DFT results

HSE06 ΔSCF on r2SCAN geometries run on amorphous Ga-Zn oxide (Ga:Zn = 1:2), Ga atom (neighbours O at 1.84, 1.87 and 1.93 Å; H at 1.55 Å; nearest metal Zn at 3.15 Å; 1.55 Å from the defect) at an O vacancy holding one H (charge -1; as H on metal; the missing O was bonded to 2 Ga and 2 Zn; nearest metals Ga at 1.8 Å, Zn at 2.6 Å, Zn at 2.8 Å, Zn at 3.3 Å and Zn at 3.4 Å) (remark: not checked against measurements; a learned potential made the glass; metals trap two of the electrons, and in HSE06 such forms are almost never as stable as charge +1; includes a lasting rearrangement of the glass; without the cell's charged background, about 0.2 eV higher per unit of positive charge) finished: Ga 2p core-level shift (CLS) from the mean Ga binding energy in the pristine film = 0.06 eV